We ran r2SCAN on Zn at the Al position adjacent to Zn at the Al position in corundum (Al₂O₃) and found that its pairing energy (Zn_Al• + Zn_Al• ⇌ (Zn_Al-Zn_Al)••, > 0 is attractive) is -0.27 eV, its pairing energy (Zn_Al× + Zn_Al• ⇌ (Zn_Al-Zn_Al)•, > 0 is attractive) is 0.21 eV, its pairing energy (Zn_Al× + Zn_Al× ⇌ (Zn_Al-Zn_Al)×, > 0 is attractive) is 0.19 eV, its pairing energy (Zn_Al′ + Zn_Al× ⇌ (Zn_Al-Zn_Al)′, > 0 is attractive) is 0.24 eV and its pairing energy (Zn_Al′ + Zn_Al′ ⇌ (Zn_Al-Zn_Al)′′, > 0 is attractive) is -0.47 eV.
We ran HSE06 on Sc at the Hf position adjacent to Sc at the Hf position in ferroelectric orthorhombic HfO₂ and found that its pairing energy (E_F at midgap, > 0 is attractive) is -0.17 eV, its pairing energy (E_F at the CBM, > 0 is attractive) is -0.17 eV and its pairing energy (neutral pair from neutral constituents, > 0 is attractive) is 1.05 eV.
When interstitial H adjacent to interstitial H in c-BN is calculated with r2SCAN, the pairing energy (Hᵢ• + Hᵢ• ⇌ (Hᵢ-Hᵢ)••, > 0 is attractive) is -0.41 eV and the pairing energy (Hᵢ× + Hᵢ× ⇌ (Hᵢ-Hᵢ)×, > 0 is attractive) is 3.33 eV.
When Ga at the Si position adjacent to interstitial Li in alpha-quartz SiO₂ (space group P3₂21) is calculated with HSE06 (remark: Ga_Si–Li_i can rearrange into a lower defect), the pairing energy (E_F at the VBM, > 0 is attractive) is 0.22 eV, the pairing energy (E_F at midgap, > 0 is attractive) is 1.39 eV and the pairing energy (neutral pair from neutral constituents, > 0 is attractive) is 7.44 eV.
When C at the O position adjacent to F at the O position in monoclinic ZrO₂ (space group P2₁/c) is calculated with r2SCAN, the pairing energy (C_O′′ + F_O• ⇌ (C_O-F_O)′, > 0 is attractive) is 0.62 eV.
We ran HSE06 on Si on Hf's site next to a vacancy of O in HfSiO4 (space group I41/amd) and found that its pairing energy (Si_Hf× + V_O•• ⇌ (Si_Hf-V_O)••, > 0 is attractive) is 1.31 eV, its pairing energy (Si_Hf× + V_O× ⇌ (Si_Hf-V_O)×, > 0 is attractive) is 0.43 eV, its pairing energy (Si_Hf′ + V_O× ⇌ (Si_Hf-V_O)′, > 0 is attractive) is 0.78 eV and its pairing energy (Si_Hf′′ + V_O× ⇌ (Si_Hf-V_O)′′, > 0 is attractive) is 0.99 eV.
We ran r2SCAN on Cd at the Ga position adjacent to Fe at the Ga position in wurtzite GaN (space group P6₃mc) and found that its pairing energy (Cd_Ga• + Fe_Ga× ⇌ (Cd_Ga-Fe_Ga)•, > 0 is attractive) is 0.69 eV, its pairing energy (Cd_Ga× + Fe_Ga× ⇌ (Cd_Ga-Fe_Ga)×, > 0 is attractive) is 0.53 eV and its pairing energy (Cd_Ga′ + Fe_Ga× ⇌ (Cd_Ga-Fe_Ga)′, > 0 is attractive) is 0.08 eV.
We ran HSE06 on P at the Si position adjacent to interstitial F in zinc-blende SiGe (modeled as an ordered alloy) (remark: P_Si–F_i(+2) can rearrange into a lower defect; P_Si(+1) can rearrange into a lower defect; F_i(+1) can rearrange into a lower defect; F_i can rearrange into a lower defect) and found that its pairing energy (P_Si• + Fᵢ• ⇌ (P_Si-Fᵢ)••, > 0 is attractive) is -0.28 eV.
We ran PBE0 on the Ca vacancy adjacent to a F interstitial in CaF₂ (space group Fm-3m) (remark: the host may rearrange around v_Ca(0)) and found that its pairing energy (V_Ca× + Fᵢ× ⇌ (V_Ca-Fᵢ)×, > 0 is attractive) is 1.05 eV.
When As at the Si position adjacent to a C interstitial in 4H-SiC (space group P6₃mc) is calculated with r2SCAN, the pairing energy (As_Si• + Cᵢ•• ⇌ (As_Si-Cᵢ)•••, > 0 is attractive) is -1.43 eV, the pairing energy (As_Si• + Cᵢ• ⇌ (As_Si-Cᵢ)••, > 0 is attractive) is -0.69 eV, the pairing energy (As_Si• + Cᵢ× ⇌ (As_Si-Cᵢ)•, > 0 is attractive) is -0.05 eV, the pairing energy (As_Si• + Cᵢ′ ⇌ (As_Si-Cᵢ)×, > 0 is attractive) is 0.67 eV and the pairing energy (As_Si• + Cᵢ′′ ⇌ (As_Si-Cᵢ)′, > 0 is attractive) is 1.28 eV.
We ran HSE06 on B at the Al position adjacent to Zr at the Al position in w-AlN (remark: some electrons of B_Al–Zr_Al(-2) may be the host's own) and found that its pairing energy (E_F at the CBM, > 0 is attractive) is 0.74 eV.
We ran HSE06 on F at the O position adjacent to Mg at the Ti position in anatase TiO₂ and found that its pairing energy (E_F at midgap, > 0 is attractive) is 0.51 eV, its pairing energy (E_F at the CBM, > 0 is attractive) is 0.51 eV and its pairing energy (neutral pair from neutral constituents, > 0 is attractive) is 2.81 eV.
When Sr at the Hf position adjacent to W at the Hf position in ZrHfO₄ (space group Pc) (modeled as an ordered alloy) is calculated with HSE06 (remark: some electrons of Sr_Hf–W_Hf(-6) may be the host's own; Sr_Hf–W_Hf(-6) may not be converged; some electrons of W_Hf(-6) may be the host's own; W_Hf(-6) may not be converged; the host may rearrange around W_Hf(-6)), the pairing energy (E_F at the CBM, > 0 is attractive) is -0.66 eV.
When B on Si's site next to B on Si's site in Si2N2O (space group Cmc21) is calculated with r2SCAN, the pairing energy (B_Si′ + B_Si× ⇌ (B_Si-B_Si)′, > 0 is attractive) is 0.48 eV and the pairing energy (B_Si′ + B_Si′ ⇌ (B_Si-B_Si)′′, > 0 is attractive) is -0.86 eV.
We ran HSE06 on Li at the Zn position adjacent to the Se vacancy in zinc-blende ZnSe (space group F-43m) and found that its pairing energy (E_F at the VBM, > 0 is attractive) is 0.99 eV, its pairing energy (E_F at midgap, > 0 is attractive) is 0.99 eV, its pairing energy (E_F at the CBM, > 0 is attractive) is 0.44 eV and its pairing energy (neutral pair from neutral constituents, > 0 is attractive) is 1.65 eV.
When C at the Si position adjacent to the N vacancy in beta-Si₃N₄ (space group P6₃/m) is calculated with r2SCAN (remark: C_Si–v_N can rearrange into a lower defect), the pairing energy (C_Si× + V_N••• ⇌ (C_Si-V_N)•••, > 0 is attractive) is 3.23 eV, the pairing energy (C_Si× + V_N• ⇌ (C_Si-V_N)•, > 0 is attractive) is 2.72 eV, the pairing energy (C_Si× + V_N× ⇌ (C_Si-V_N)×, > 0 is attractive) is 2.49 eV, the pairing energy (C_Si× + V_N′ ⇌ (C_Si-V_N)′, > 0 is attractive) is 1.93 eV and the pairing energy (C_Si′ + V_N′ ⇌ (C_Si-V_N)′′, > 0 is attractive) is 2.31 eV.
When S at the As position adjacent to the As vacancy in CuAu-I ordered GaInAs₂ (space group P-4m2) (modeled as an ordered alloy) is calculated with HSE06, the pairing energy (S_As• + V_As• ⇌ (S_As-V_As)••, > 0 is attractive) is -0.06 eV and the pairing energy (S_As• + V_As• + 2 e⁻ ⇌ (S_As-V_As)×, > 0 is attractive) is 0.02 eV.
When Al at the Zn position adjacent to the Ga vacancy in ZnGaInO₄ (space group P2/m) (modeled as an ordered alloy) is calculated with r2SCAN (remark: the host may rearrange around Al_Zn–v_Ga(+1); Al_Zn–v_Ga can rearrange into a lower defect; the host may rearrange around v_Ga(0); v_Ga can rearrange into a lower defect), the pairing energy (Al_Zn• + V_Ga× ⇌ (Al_Zn-V_Ga)•, > 0 is attractive) is 0.70 eV.
When Ge on Ga's site next to interstitial O in β-Ga2O3 (space group C2/m) is calculated with HSE06, the pairing energy (Fermi level at the host's own trapped hole's level, > 0 is attractive) is -0.61 eV, the pairing energy (E_F at midgap, > 0 is attractive) is -0.01 eV, the pairing energy (E_F at the CBM, > 0 is attractive) is 1.20 eV and the pairing energy (neutral pair from neutral constituents, > 0 is attractive) is 1.21 eV.
When Cu at the Ga position adjacent to S at the As position in zinc-blende GaAs is calculated with HSE06, the pairing energy (Cu_Ga′ + S_As• ⇌ (Cu_Ga-S_As)×, > 0 is attractive) is 0.70 eV and the pairing energy (Cu_Ga′′ + S_As• ⇌ (Cu_Ga-S_As)′, > 0 is attractive) is 0.96 eV.
We ran HSE06 on S at a substitutional site adjacent to a lattice vacancy in C (space group Fd-3m) and found that its pairing energy (E_F at the VBM, > 0 is attractive) is 3.65 eV, its pairing energy (E_F at midgap, > 0 is attractive) is 9.39 eV, its pairing energy (E_F at the CBM, > 0 is attractive) is 9.62 eV and its pairing energy (neutral pair from neutral constituents, > 0 is attractive) is 10.91 eV.
We ran HSE06 on N at the O position adjacent to Si at the La position in A-type La₂O₃ (remark: N_O–Si_La(+5) may not be converged; N_O(+4) may not be converged) and found that its pairing energy (N_O•••• + Si_La• ⇌ (N_O-Si_La)•••••, > 0 is attractive) is 0.72 eV.
When C at the S position adjacent to Mo at the W position in tungstenite (WS₂) (space group P6₃/mmc) is calculated with r2SCAN, the pairing energy (C_S× + Mo_W× ⇌ (C_S-Mo_W)×, > 0 is attractive) is -0.03 eV, the pairing energy (C_S′ + Mo_W× ⇌ (C_S-Mo_W)′, > 0 is attractive) is -0.05 eV and the pairing energy (C_S′′ + Mo_W× ⇌ (C_S-Mo_W)′′, > 0 is attractive) is -0.07 eV.
We ran HSE06 on In at the Sn position adjacent to Zn at the Sn position in rutile SnO₂ and found that its pairing energy (In_Sn′ + Zn_Sn′ ⇌ (In_Sn-Zn_Sn)′′, > 0 is attractive) is -0.05 eV and its pairing energy (In_Sn′ + Zn_Sn′′ ⇌ (In_Sn-Zn_Sn)′′′, > 0 is attractive) is -0.75 eV.